Calculated properties

[PBEsol on HSE06 geometries] HfO2 (space group Pca21), C on O's site next to Ta on Hf's site, charge 0, spin 1/2, on the O site with 3 Hf at a mean 2.10 Å, about C1 symmetry, nucleus: Hf with 6 O at 2.04 to 2.27 Å and 1 C at 2.24 Å, 2.24 Å from the atom with the most spin (remark: this charge is never the stable one; the electron may be partly the host's own): Voronoi spin population of the atom = 0.007 electrons
[hybrid DFT (HSE06)] 4H-SiC (space group P63mc), Hg on Si's site, 4H polytype, charge 0, spin 1, on the hexagonal site of Si, about Cs symmetry, nucleus: Si with 4 C at 1.86 to 1.89 Å, 3.8 Å from the atom with the most spin, mean of 2 alike: Voronoi spin population of the atom = 0.010 electrons, s-orbital spin population in the atom's PAW sphere = -0.003 electrons, PAW-sphere p spin population of the atom = -0.003 electrons, N_d↑ − N_d↓ in the atom's PAW sphere = 0.011 electrons
[r²SCAN on HSE06 geometries] β-Si3N4 (space group #176), substitutional lead impurity at the silicon site, charge -1, spin 1/2, about Cs symmetry, nucleus: Si with 4 N at 1.66 to 1.77 Å, 3.08 Å from the atom with the most spin, mean of 2 alike (remark: this charge is never the stable one): Voronoi spin population of the atom = 0.006 electrons
[DD-PBE0 on HSE06 geometries] monoclinic ZrO2 (space group P21/c), Y on Zr's site next to interstitial H, charge +1, spin 1/2, about C1 symmetry, nucleus: Zr with 7 O at 2.06 to 2.31 Å, 2.13 Å from the atom with the most spin (remark: a lower, rearranged state exists): Voronoi spin population of the atom = -0.007 electrons